SrZnIn<sub>3</sub> [I4mm] was studied in r²SCAN, where its density of states within about 0.2 eV of the Fermi level equals 0.239 states/eV per atom.
Within optB88-vdW, a free-standing 2D crystal of MoReS<sub>4</sub> (+3% in-plane biaxial strain) is found to have a density of states within about 0.2 eV of the Fermi level of 0.503 states/eV per atom, an energy relative to the unstrained cell of 12.47 meV/atom and a mean in-plane stress, positive in tension of 2.194 N/m.
HfV<sub>2</sub>SSe<sub>5</sub> [P3m1] (in the unit cell of HfZr<sub>2</sub>SSe<sub>5</sub>) was studied in rev-vdW-DF2, where its density of states within about 0.2 eV of the Fermi level equals 0.732 states/eV per atom, its spin polarisation near the Fermi level equals 82.44 % and its largest spin moment on one atom equals 1.386 μB.
Within r²SCAN, Ti3Rh2Cu2Al [Pmm2] is found to have a density of states within about 0.2 eV of the Fermi level of 0.786 states/eV per atom.
Within LDA, Al<sub>3</sub>Sb<sub>2</sub>Se [Immm] is found to have a density of states within about 0.2 eV of the Fermi level of 0.271 states/eV per atom.
VGe<sub>2</sub> [I4/mmm] was studied in GGA-PBEsol, where its density of states within about 0.2 eV of the Fermi level equals 0.426 states/eV per atom, its mean Fermi velocity equals 4.849 10⁵ m/s, its shear modulus (Hill average) equals 114.1 GPa, its Young's modulus (Hill average) equals 272.1 GPa, its elastic constant C11 equals 233.0 GPa and its elastic constant C12 equals 127.0 GPa.
Within HSE, Zr<sub>3</sub>Ir<sub>2</sub>Cu [P4/mmm] is found to have a density of states within about 0.2 eV of the Fermi level of 0.394 states/eV per atom.
Pd<sub>2</sub>AuAgSn<sub>4</sub> [P-3m1] was studied in OFR2, where its density of states within about 0.2 eV of the Fermi level equals 0.372 states/eV per atom.
Within HSE, TaW6Al [P4/mmm] is found to have a density of states within about 0.2 eV of the Fermi level of 0.542 states/eV per atom.
Within LDA, V<sub>5</sub>Ru<sub>2</sub>Fe [I4/mmm] (uniaxial strain ∥ [001]: -2%) is found to have a density of states within about 0.2 eV of the Fermi level of 0.903 states/eV per atom.
Ti<sub>3</sub>HfC<sub>4</sub> [Cmmm] ((001) plane strained biaxially by -1%) was studied in GGA-PBEsol, where its density of states within about 0.2 eV of the Fermi level equals 0.150 states/eV per atom, its energy relative to the unstrained cell equals 3.969 meV/atom and its mean in-plane stress, positive in tension equals -5.856 GPa.
Within r²SCAN, La<sub>2</sub>Ni<sub>2</sub>SnSiAs<sub>2</sub> [P4mm] ((001) plane strained biaxially by -0.5%) is found to have a density of states within about 0.2 eV of the Fermi level of 0.562 states/eV per atom, an energy relative to the unstrained cell of 0.535 meV/atom and a mean in-plane stress, positive in tension of -0.832 GPa.